{"compound": "Cd3SSe2", "space_group": "P-3m1, #164", "method": "PBEsol", "atomic volume [Å^3/atom]": 21.3}
{"compound": "MnPd2", "space_group": "Pnma", "system": "+1.5% uniaxial strain along [001]", "method": "LAK", "mean density of states in a window of roughly ±0.4 eV centred on E_F [states/eV per atom]": 0.358, "maximum site-projected spin moment [μ_B]": 4.126, "expt.": "unstrained MnPd2 (orthorhombic, Pnma): ordered moment = 4 μB (powder, for Mn, sample with 32 at% Mn, neutron diffraction)"}